Simulation summary

HSE06 gives As on Si's site next to interstitial F in α-quartz SiO2 (P3221) (charge +1, spin 1/2, about C1 symmetry, nucleus: O with 2 Si at 1.65 Å, 1.93 Å from the atom with the most spin) a p-orbital spin population in the atom's PAW sphere of 0.346 electrons.